Cl6 Cs4 V1 (R-3c) by a search for hops corrected in HSE06 (with a learned potential, which alone relaxed some or all structures) => Cl vacancy migration barrier along the lowest-energy path (HSE06) 0.431 eV